Calculated properties

SrScPt2Ga2 (10-10) [P-3m1], thickness t = 11.4 Å
functional: N12
remark: doubtful: it includes the strain energy of another functional's geometry
surface energy: 1.40 J/m²

Y6PtIn2 [P-62m], neutral Pt self-interstitial, periodic cell with 27 atoms
functional: r²SCAN
largest shift of a host atom: 0.591 Å

trigonal BaSi2, Ca on the Ba site, Ca doping level: 16.7%
functional: r²SCAN
lattice constant a: 4.033 Å
lattice constant c: 5.311 Å
mean distance from the doped site to its 6 nearest neighbours: 3.199 Å
change in volume per atom: -2.441 %

LaAg2Zn [R-3m]
functional: OFR2
density of states within about 0.2 eV of the Fermi level: 0.727 states/eV per atom
mean Fermi velocity: 4.704 10⁵ m/s

Pd8AuIn2 (001) [Immm], thickness t = 6.0 Å
functional: PBEsol
surface energy: 1.65 J/m²

CaLaAgSi3 [Fmmm], neutral La vacancy, 24-atom cell, from the pure elements
functional: HSE06
remark: doubtful: it includes the strain energy of another functional's geometry
defect formation energy: 3.97 eV

Li2CdSiTe2Se2 [C2]
functional: SCAN
energy of mixing from Li2CdSiSe4 and Li2CdSiTe4 in the I-42m structure: 5.086 meV/atom

HfSeTe [Pm]
functional: rVV10
density of states within about 0.4 eV of the Fermi level: 0.183 states/eV per atom

H2AlCl5 [P1]
functional: rev-vdW-DF2
volume: 22.7 Å³ per atom

CaLa3Fe4O12 [Pm], neutral O vacancy (site 7 of 8), periodic cell with 40 atoms
functional: r²SCAN
largest shift of a host atom: 0.184 Å

α-TeVO4 (001), thickness t = 18.1 Å
functional: optPBE-vdW
largest spin moment on one atom: 1.026 μB

Cr6PdRh [Pm-3]
functional: r²SCAN
remark: doubtful
energy of mixing from Cr3Rh and Cr3Pd in the Pm-3n structure: -6.599 meV/atom